When MoCl5 adsorbed on a full inhibitor layer of ethanol (bound by EtOH + OH* → C2H5O* + H2O; 5.4 per nm²), less one molecule per cell, on amorphous Al2O3 with 7.2 OH per nm² (1.11 nm² cell) is calculated with r²SCAN+rVV10 (remark: one patch of a glass that a learned potential made; the slab has a lower form), the shortest distance from the molecule's Cl to the surface's Al is 2.67 Å, the Mo height of the precursor above the pristine layer's top heavy atom is 0.2 Å and the Bader net charge of the adsorbate is -0.22 e.